{"formula": "α-cristobalite SiO2(101) with 4.9 single silanols per nm²", "case": "band of the antisymmetric C-H stretch of CH3 bonded to Si (4 modes per cell) at the reacting site after the step O-H* + SiMe2(NMe2)2 → O-SiMe2(NMe2)* + HNMe2, 1.6 nm² cell", "xc": "r2SCAN+rVV10", "remark": "not checked against measurements; the product may have lower forms", "per-cell infrared absorption intensity for light polarized normal to the surface [km/mol]": 8.7}
{"formula": "an isolated pair of neutral O and Bi atoms", "case": "lowest electronic state found, head-on collision, by centre-of-mass energy", "xc": "scalar-relativistic Hartree-Fock", "remark": "not checked against measurements; lacks spin-orbit coupling, which matters here", "apsis of the collision at 1 eV [Å]": 1.700, "apsis of the collision at 3 eV [Å]": 1.591, "apsis of the collision at 10 eV [Å]": 1.416, "apsis of the collision at 30 eV [Å]": 1.223, "apsis of the collision at 100 eV [Å]": 0.971}
{"formula": "the reaction Rh(acac)3* → Rh(CH3C(O)CHC(CH2)O)(acac)2* + H* on Rh(111) precovered with 23.5 B per nm²", "case": "1.57 nm² cell, acac: acetylacetonate", "xc": "harmonic transition-state theory on optB88-vdW//rev-vdW-DF2", "remark": "the same calculation in rev-vdW-DF2 missed its lab check on clean surfaces' barriers; the surface itself rearranges; the layer rearranges into a higher form than its reference, and a lower one may exist; the layer has a lower arrangement that the search missed; the search may have missed a lower arrangement of the layer", "log₁₀(k_−1/s⁻¹), reverse step, per site with θ = 1 for each reacting adsorbate, T = 300 °C": -16.6}
{"formula": "Si(111) with top-site H termination (one H per top Si atom) and 2.6 F per nm² substituted for H", "case": "removal of one surface atom as SiF2(g), 1.15 nm² surface cell", "xc": "rev-vdW-DF2//r2SCAN+rVV10", "remark": "not checked against measurements; an upper bound", "E_rem, lowest value among the sites found, any ligands sourced from the surface [eV]": 5.44}
{"formula": "low-density amorphous structure of InGaZnO₄ at 4.75 grams per cubic centimetre", "case": "O atom (bonded to 1 Ga and 2 Zn; 3.37 Å from the defect) at an O vacancy (charge 0; the missing O was bonded to 1 In and 3 Zn; nearest metals Zn at 1.6 Å, In at 1.6 Å, Zn at 2.3 Å, Zn at 3.0 Å and Zn at 3.1 Å)", "xc": "r2SCAN", "remark": "such values missed their lab check; a learned potential made the glass; includes a lasting rearrangement of the glass", "C_Q(¹⁷O) [MHz]": 4.87, "electric field gradient asymmetry parameter": 0.89}
{"formula": "oxidative addition of CH₃CH₂I to Rh(acac)(CO) to form Rh(C₂H₅)(acac)I(CO) in the gas phase", "case": "acac: acetylacetonate", "xc": "ωB97X-D3(BJ)", "molar activation entropy from infinitely separated reactants along the singlet reaction path at 1 bar and 298 K [J/(mol K)]": -182.4, "ZPE correction to the singlet barrier height measured from the isolated reactants [kJ/mol]": -0.3}
{"formula": "polar orthorhombic Hf₀.₅Zr₀.₅O₂ (space group 29) with cation-site Gd at 6.25% and compensating O vacancies on 1.56% of the O sublattice", "case": "-2% biaxially strained (001) film, disorder represented by a single Hf₁₅Zr₁₅Gd₂O₆₃ SQS, concerted polarization flip along the tetragonal pathway", "xc": "r2SCAN", "remark": "the same calculation in r2SCAN+rVV10 missed its lab check; real films switch at far lower fields", "forward intrinsic coercive field (maximum-slope estimate from the switching path) [MV/cm]": 10.8, "intrinsic coercive field from the maximum slope of the switching path, backward [MV/cm]": 6.5}
{"formula": "non-crystalline HfO₂ with 6.7 F atoms per square nanometre", "case": "ligand transfer F* + SiCl2(CH3)2 → Cl* + SiFCl(CH3)2, which hands Cl to a top Hf atom (originally bonded to 5 F and 1 O), 1.19 nm² surface cell", "xc": "transition-state theory on rev-vdW-DF2//r2SCAN+rVV10", "remark": "r2SCAN+rVV10 missed its lab check on barriers; a higher saddle may lie on the way; one patch of a glass that a learned potential made; the barrier may be largely the molecule's release from another site; the surface is metastable, as it has a lower form", "log10 of the rate in s⁻¹ at which a free site reacts over the barrier with the gas at 1 Torr, 150 °C": -4.1, "log10 of the rate in s⁻¹ at which a free site reacts over the barrier with the gas at 1 Torr, 250 °C": -3.3, "log10 of the rate in s⁻¹ at which a free site reacts over the barrier with the gas at 1 Torr, 350 °C": -2.8, "log10 k_ads→TS (s⁻¹) at 150 °C, adsorbed state as reactant": -1.4, "log10 k_ads→TS (s⁻¹) at 250 °C, adsorbed state as reactant": 1.0, "log10 k_ads→TS (s⁻¹) at 350 °C, adsorbed state as reactant": 2.7}
{"formula": "gallium nitride GaN", "case": "point defect Ce_Ga", "xc": "HSE06", "shortest Ce–N bond length, q = +1 [Å]": 2.14, "Ce dopant offset from the lattice site at q = +1 [Å]": 0.05, "shortest Ce–N bond length, q = 0 [Å]": 2.25, "Ce dopant offset from the lattice site at q = 0 [Å]": 0.02}
{"formula": "Cu₂O(100) with 5.6 bridging OH per 100 Å² (model for the native oxide on copper)", "case": "reaction HfCl4 → HfCl3* + Cl* at a full inhibitor layer of (dimethylamino)trimethylsilane (bound by SiMe3(NMe2) + H* → SiC3H9* + C2H7N; 2.8 per nm²), 1.43 nm² supercell", "xc": "HSE06-D3(BJ)//r2SCAN+rVV10", "remark": "not checked against measurements", "apparent activation energy relative to the separated reactants [eV]": 0.56, "ETS − EIS, with the adsorbed state as initial state (IS) [eV]": 1.05, "change in transition-state energy due to the inhibitor (inhibited − uninhibited, most favorable site on each) [eV]": 1.84}
{"formula": "amorphous In-Ga-Zn-O (In:Ga:Zn = 5:1:6)", "case": "O atom (bonded to 2 In and 2 Zn; 3.05 Å from the defect) at interstitial H (charge -1; as H on metal; nearest metals Zn at 1.7 Å, Zn at 1.8 Å, Zn at 2.7 Å, Zn at 3.1 Å and Zn at 3.2 Å)", "xc": "LAK on r2SCAN geometries", "remark": "such values missed their lab check; a learned potential made the glass; usually not the lowest form at this charge", "C_Q(¹⁷O) [MHz]": -2.21}
{"formula": "N/Cu(111) with 13.7 N atoms nm⁻² adsorbed on the originally clean surface", "case": "0.66 nm² surface cell", "xc": "r2SCAN+rVV10", "remark": "a rebuilt layer, which a real surface needn't reach; from a provisional projection", "pre-modification mean ICOHP of intact back bonds to Cu for lifted surface Cu coordinated by 2 added N [eV]": -0.85, "average ICOHP of the intact back bonds to Cu after modification, for a lifted surface Cu atom bonded to 2 added N [eV]": -0.44}
{"formula": "non-crystalline Ga₂O₃", "case": "Ga atom (neighbours O at 1.81, 1.84, 1.85 and 1.91 Å; nearest metal Ga at 3.12 Å; 2.4 Å from the defect) at interstitial H (charge +1; as a hydroxyl; nearest metals Ga at 2.3 Å, Ga at 2.4 Å, Ga at 2.4 Å, Ga at 2.8 Å and Ga at 3.0 Å)", "xc": "HSE06 on r2SCAN geometries", "remark": "such values missed their lab check; a learned potential made the glass", "C_Q (e²qQ/h) of ⁷¹Ga [MHz]": 15.8, "electric field gradient asymmetry parameter": 0.65}
{"formula": "amorphous In-Ga-Zn-O (In:Ga:Zn = 4:1:1)", "case": "O atom (bonded to 2 In and 1 Zn; 2.96 Å from the defect) at an O vacancy (charge 0; the missing O was bonded to 3 In and 1 Zn; nearest metals In at 1.7 Å, In at 2.1 Å, Zn at 2.3 Å, In at 2.4 Å and Zn at 3.3 Å)", "xc": "HSE06 on r2SCAN geometries", "remark": "such values missed their lab check; a learned potential made the glass; it may ionize in a larger cell", "C_Q(¹⁷O) [MHz]": 4.55}
{"formula": "dissociation step *CH₃C(C)C(CC)CHCHCC → *CH₃C(C)C(C)CHCHCC + *C on the (0001) facet of Ru", "xc": "RPBE//rev-vdW-DF2", "ETS − EIS, with the adsorbed reactant as initial state [eV]": 0.55}
{"formula": "alpha-Si3N4", "sg": "P31c", "case": "Ir on Si's site, on the 6c site with 4 N neighbours at a mean 1.74 Å", "xc": "DD-RSH-CAM", "remark": "spin-orbit coupling matters here, and is left out; less sure for a partly filled d or f shell", "transition level ε(3-/2-) measured from the VBM [eV]": 5.42, "transition level ε(3-/2-) measured down from the CBM [eV]": 1.83, "transition level ε(4-/3-) measured from the VBM [eV]": 5.68, "transition level ε(4-/3-) measured down from the CBM [eV]": 1.57}
{"formula": "amorphous In-Ga-Zn-O (In:Ga:Zn = 3:2:1)", "case": "Ga atom (bonded to 4 O; 3.28 Å from the defect) at an O vacancy holding two H (charge 0; as two H on metals; the missing O was bonded to 2 In and 1 Zn; nearest metals In at 2.0 Å, Zn at 2.3 Å, In at 2.4 Å, Ga at 2.8 Å and Ga at 3.4 Å)", "xc": "LAK on r2SCAN geometries", "remark": "such values missed their lab check; a learned potential made the glass; the sign means little, as η is near 1", "C_Q (e²qQ/h) of ⁷¹Ga [MHz]": 10.5}
{"formula": "dissociation of adsorbed CH₂OH into adsorbed CH₂ and OH on the Si-terminated NiSi₂(111) surface", "xc": "harmonic transition-state theory on optB88-vdW//rev-vdW-DF2", "remark": "the same calculation in rev-vdW-DF2 missed its lab check on barriers", "base-10 logarithm of the forward reaction rate constant in s⁻¹ at 200 °C": 4.8, "base-10 logarithm of the forward reaction rate constant in s⁻¹ at 300 °C": 6.2, "base-10 logarithm of the forward reaction rate constant in s⁻¹ at 400 °C": 7.1, "log₁₀(k_−1/s⁻¹), reverse step, per site with θ = 1 for each reacting adsorbate, T = 300 °C": -2.6}
{"formula": "gaseous FeCpH(CO)", "case": "name: carbonyl(cyclopentadienyl)hydridoiron", "xc": "r2SCAN-D4//ωB97X-D3(BJ)", "remark": "not checked against measurements", "first adiabatic ionization energy (cation relaxes to a rearranged structure) [eV]": 7.35, "vertical electron affinity (VEA) [eV]": 1.06, "adiabatic electron affinity (EA_a) [eV]": 1.34, "vertical photodetachment energy of the anion [eV]": 1.38}
{"formula": "bixbyite In₂O₃", "sg": "Ia3̄", "case": "(Zn_In + V_O) complex, charge +1, on the In site with 6 O at 2.13 to 2.23 Å, atom: Zn with 5 O at 2.01 to 2.17 Å, part of the defect", "xc": "HSE06 ΔSCF on r2SCAN geometries", "remark": "such values missed their lab check, which had only other elements", "Zn 2p BE shift referenced to the zinc-on-indium defect with charge -1 [eV]": 1.01}
{"formula": "O vacancy with 2 added H atoms near the amorphous Al₂O₃/amorphous InGaZnO₄ interface", "case": "distance from interface 1 into the amorphous Al₂O₃: 1.2 Å", "xc": "r2SCAN", "remark": "one site in one model; the passivant doesn't stay bonded at the defect; this method missed its lab check", "O-H bond length, charge state +4 [Å]": 0.988, "oxygen–hydrogen harmonic stretching wavenumber, charge state +4 [cm^-1]": 3276, "anharmonic O-H stretch LVM frequency, charge state +4 [cm^-1]": 2987, "harmonic ω(O-D) at charge state +4 [cm^-1]": 2385, "anharmonic fundamental O–²H stretch wavenumber, charge state +4 [cm^-1]": 2233}
{"formula": "aqueous cleavage of the Ge-S bond of Ge(OH)3-SGeH3 (a cluster model of sulfur-passivated germanium) by H2O2 (keeping its O-O bond)", "case": "3 added explicit waters, c(etchant) = 1 mol/L, associative path instead of the lowest path located", "xc": "ωB97M-V/SMD//B3LYP-D4", "remark": "this method missed its lab check", "free energy of activation ΔG_act (25 °C, max. rise from reactants or any prior minimum) [kJ/mol]": 107.4}
{"formula": "dissociative electron ionisation of an isolated BBrI molecule giving neutral BI, Br⁺ and 2 outgoing electrons", "xc": "B2GP-PLYP-D3(BJ)//ωB97X-D3(BJ)", "remark": "not checked against measurements", "thermodynamic threshold energy at 0 K [eV]": 14.70}
{"formula": "F on O's site in amorphous In-Ga oxide (In:Ga = 2:1)", "case": "at an O site originally bonded to Ga at 1.92 Å, Ga at 1.93 Å, In at 2.12 Å, In at 2.17 Å", "xc": "r2SCAN", "remark": "a learned potential made the glass; not checked against measurements; one site in one model", "reaction energy for filling the oxygen vacancy with ½F₂ (charge state 0 → +1, Fermi level at the CBM, negative if favorable) [eV]": -5.29, "reaction energy for filling the oxygen vacancy with ½F₂ (charge state +2 → +1, Fermi level at the CBM, negative if favorable) [eV]": -4.41}
{"formula": "the gas-phase reaction Ru(C2H5)Cp(CO)2 + Si(NH2)4 → Ru(NHSi(NH2)3)Cp(CO)2 + C2H6", "case": "second reactant: a molecular model of an amino group; surface modeled: silicon nitride", "xc": "PW6B95-D3(BJ)//ωB97X-D3(BJ)", "remark": "not checked against measurements", "enthalpy change from reactants to products at 298 K [kJ/mol]": 12.4}
{"formula": "pristine Mo(110)", "case": "Si atom (in F3Si; bonded to 3 F, and to Mo of the surface) of reacted SiF4 (split into F3Si (on Mo) and F (on Mo)), adsorbate coverage of 0.89 per nm²", "xc": "PBEsol ΔSCF on r2SCAN+rVV10 geometries", "remark": "not checked against measurements; other products may be lower", "ΔBE(Si 2p3/2) vs. Si bonded to 4 F in gas-phase SiF₄, after adding the work function Φ of the adsorbate-free surface [eV]": -5.13}
{"formula": "a-InZnO (In:Zn = 1:1)", "case": "Zn atom (bonded to 4 O; 3.26 Å from the defect) at an O vacancy (charge +2; the missing O was bonded to 2 In and 1 Zn; nearest metals In at 2.0 Å, In at 2.1 Å, Zn at 2.8 Å, Zn at 3.3 Å and Zn at 3.5 Å)", "xc": "LAK on r2SCAN geometries", "remark": "such values missed their lab check; a learned potential made the glass; the sign means little, as η is near 1", "⁶⁷Zn NMR quadrupolar coupling parameter C_Q [MHz]": 18.0}
{"formula": "one Pt atom on a free-standing trigonal-prismatic (1H) MoS₂ monolayer missing two adjacent S atoms from its upper face", "case": "deposited from above, final relaxed position, 79 atoms in the periodic sheet", "xc": "r2SCAN+rVV10", "HOMO energy relative to the vacuum level on the atom's side [eV]": -5.84, "ε_LUMO relative to E_vac on the atom's side [eV]": -4.78}
{"formula": "amorphous In-Ga-Zn-O (In:Ga:Zn = 1:3:6)", "case": "O atom (bonded to 2 Ga and 1 Zn; 3.49 Å from the defect) at an O vacancy holding two H (charge +2; as one H on metal and a hydroxyl; the missing O was bonded to 1 In, 1 Ga and 1 Zn; nearest metals Ga at 2.1 Å, Zn at 2.5 Å, In at 2.7 Å, Zn at 3.3 Å and Ga at 3.5 Å)", "xc": "r2SCAN", "remark": "such values missed their lab check; a learned potential made the glass", "C_Q(¹⁷O) [MHz]": 5.42, "electric field gradient asymmetry parameter": 0.70}
{"formula": "Mo(NtBu)2(NMe2)2 adsorbed on bare RuO2(110)", "case": "undissociated, 0.85 molecules/nm²", "xc": "rev-vdW-DF2", "remark": "the same calculation in r2SCAN+rVV10 missed its lab check; partly dissociated, with a bond stretched by over 18%; at best metastable, as a reacted form is lower in r2SCAN+rVV10", "E_slab+ads − E_slab − E_ads,free [eV]": -2.84}
{"formula": "a-InGaO (In:Ga = 1:1)", "case": "Ga atom (bonded to 4 O at 1.84 to 1.90 Å) (the higher in coupling of 2 such), defect-free quenched configuration #1", "xc": "r2SCAN", "remark": "such values missed their lab check; a learned potential made the glass", "C_Q (e²qQ/h) of ⁷¹Ga [MHz]": -8.2, "electric field gradient asymmetry parameter": 0.83}
{"formula": "Si₂₂C₂₂O₃₃H₆₆ model of organosilicate glass (SiCOH) with a methyl-to-silicon ratio of 1", "case": "reaction Si-CH3 + HF → Si-F + CH4 of one molecule with one Si-CH3 bond, representative scissile bond of 1.84 Å, attacked Si center bearing 3 O and 1 C, departing C bearing 3 H and 1 Si, angled 109°, 111° and 113° from that bond", "xc": "rev-vdW-DF2 on r2SCAN+rVV10 geometries", "remark": "barely checked against measurements; the glass is a bond-switching model; probably about 0.2 eV too low, to judge by coupled cluster on molecules", "TS energy (relative to the isolated molecule and bare glass) [eV]": 1.45, "Ea (from the molecule's lowest state next to the bond) [eV]": 1.85}